NbPd (space group P4/mmm, #123), (101) face, t_film = 13.8 Å
functional: r2SCAN
work function: 4.64 eV

Ba2SnBi2 (space group Immm, #71), (001) face, t_film = 5.1 Å
functional: r²SCAN+SOC
work function: 1.90 eV